Ag2S2O7 (P-1), (001) surface, ending in half a plane of O over half a plane of O and S
functional: r²SCAN
surface formation energy: 0.24 J/m²

calcium palladium gallium silicide (Ca2Pd3GaSi4) (P-4m2, #115), (112) surface, PdSi termination above Ca2PdGaSi2
functional: r²SCAN
work function φ: 4.10 eV

alpha-quartz GeO2 (P3121), Al on Ge's site next to N on O's site
functional: PBE0
Eb ((Al(Ge)–N(O))^+1 from Al(Ge)^0 + N(O)^+1, positive = bound): 1.98 eV
Eb ((Al(Ge)–N(O))^0 from Al(Ge)^0 + N(O)^0, positive = bound): 1.17 eV
Eb ((Al(Ge)–N(O))^-1 from Al(Ge)^-1 + N(O)^0, positive = bound): -0.34 eV
Eb ((Al(Ge)–N(O))^-2 from Al(Ge)^-1 + N(O)^-1, positive = bound): -1.23 eV

Sr2ZnN2 (I4/mmm), interstitial N
functional: r2SCAN with HSE06 band edges
full width at half maximum of the emission band at room temperature for electron capture at charge +1: 0.44 eV